Computed values

formula  case  method  remark  ⁷¹Ga quadrupolar coupling constant C_Q [MHz]  ηQ
amorphous InGaZnO4 (cooled at 270 K/ps)  Ga atom (neighbours O at 1.82, 1.86 and 1.91 Å; H at 1.57 Å; nearest metal Ga at 3.12 Å; 1.57 Å from the defect) at an O vacancy holding one H (charge +1; as H on metal; the missing O was bonded to 1 In, 1 Ga and 2 Zn; nearest metals Ga at 1.9 Å, Zn at 2.4 Å, Zn at 2.5 Å, In at 2.8 Å and Ga at 3.3 Å)  HSE06 on r2SCAN geometries  such values missed their lab check; a learned potential made the glass  23.3  0.78